[DFT (LDA)] Mg4SiGeO8 [F-43m]: ΔH_mix relative to Mg2SiO4 (Fd-3m) and Mg2GeO4 (Fd-3m) = 4.616 meV atom⁻¹